{"formula": "Ag1 Hg2 In1 Se4", "sg": "I-42m", "xc": "PET-OMAD-S (machine-learned potential)", "volume [Å³ per atom]": 28}